{"formula": "h-BN", "case": "complex formed by Al replacing B and a N antisite on the B site, at the measured lattice, charge -1, spin 1/2, about C1 symmetry, nucleus: N with 3 B at 1.43 to 1.48 Å, 1.48 Å from the atom with the most spin, the higher in isotropic coupling's size of 2 such", "xc": "r2SCAN on HSE06 geometries", "remark": "this charge is never the stable one; a lower, rearranged state exists; in a test radical the isotropic part was over 25% off the all-electron value", "isotropic ¹⁴N hyperfine coupling a [MHz]": 12.5, "axial ¹⁴N hyperfine coupling b (A∥ = a + 2b) [MHz]": 2.27}
{"formula": "O_i near the Al2SiO5/GaN(0001) interface", "case": "1.3 Å into the GaN from interface 2, the N face, (000-1), of GaN against Al2SiO5, bonded to 4 Ga at charge +2, bonded to 3 Ga at charge -2", "xc": "hybrid DFT (HSE06)", "remark": "one site in one model; a metastable level; includes a wider rearrangement of the stack; this method missed its lab check", "transition level above valence band of GaN (0/-1) [eV]": 2.79, "transition level below conduction band of GaN (0/-1) [eV]": 0.42, "transition level above valence band of amorphous Al2SiO5 (0/-1) [eV]": 3.74, "transition level below conduction band of amorphous Al2SiO5 (0/-1) [eV]": 1.98, "transition level above valence band of GaN (-1/-2) [eV]": 2.40, "transition level below conduction band of GaN (-1/-2) [eV]": 0.81}
{"formula": "diffusion of the Si self-interstitial along the coincidence interface of Si-terminated NiSi2(111) with Ta-terminated WC-type TaN(0001)", "case": "matched at 7:12 surface cells, rotated by 10.9°, TaN strained by -1% and -1%", "xc": "DFT (PBEsol)", "remark": "the same calculation in r2SCAN missed its lab check; an idealized interface; a path might leave an antisite behind; the defect's lowest form includes an antisite, and might come apart", "migration barrier in the easiest direction minus the bulk's [eV]": 0.85, "migration barrier in the easiest direction minus the bulk's, plus the segregation energy [eV]": -2.28}
{"formula": "the gas-phase dissociative electron attachment e⁻ + GeH(OMe)3 → GeH(OMe)2 + OCH3⁻", "xc": "CCSD(T)//ωB97X-D3(BJ)", "remark": "not checked against measurements", "thermochemical threshold energy at 0 K [eV]": 2.52}
{"formula": "reaction Cu(P(CH3)3)(Cp)* → Cu(Cp)* + P(CH3)3* on Al-terminated θ-CuAl2(001) precovered with 6.0 C2H5 per nm²", "case": "supercell area of 1.83 nm²", "xc": "RPBE//rev-vdW-DF2", "remark": "the surface itself rearranges; the layer rearranges into a higher form than its reference, and a lower one may exist; the search may have missed a lower arrangement of the layer; getting through the layer probably has a higher barrier", "energy of the transition state relative to the gas-phase reactant [eV]": 3.61}
{"formula": "amorphous phase of In-Ga-Zn-O with 1:4:1 cation stoichiometry", "case": "O atom (bonded to 2 Ga and 1 Zn; 3.94 Å from the defect) at an O vacancy (charge +2; the missing O was bonded to 2 Ga and 1 Zn; nearest metals Ga at 2.2 Å, Zn at 2.5 Å, Ga at 2.9 Å, Ga at 3.0 Å and Ga at 3.2 Å)", "xc": "HSE06 on r2SCAN geometries", "remark": "such values missed their lab check; a learned potential made the glass; includes a lasting rearrangement of the glass", "quadrupole coupling C_Q of ¹⁷O [MHz]": 4.31}
{"formula": "the third transition state in the aqueous cleavage of the Si-H bond of Si(SiH3)3-H (a cluster model of silicon) by OH⁻", "case": "2 further explicit waters, etchant at 1 mol/L, associative path; at this point: H transfer", "xc": "B3LYP-D4/C-PCM", "Si-H distance (bond to the leaving group) [Å]": 3.363, "magnitude of the imaginary frequency [cm-1]": 1061}
{"formula": "WBr5 on Si-terminated tetragonal WSi2(112) with 5.6 preadsorbed Br atoms per nm²", "case": "supercell area of 1.24 nm²", "xc": "r2SCAN+rVV10//rev-vdW-DF2", "remark": "the same calculation in rev-vdW-DF2 missed its lab check on clean surfaces; the surface itself rearranges; the layer rearranges into a higher form than its reference, and a lower one may exist; the layer has a lower arrangement that the search missed", "adsorption energy (negative if bound) [eV]": -0.70}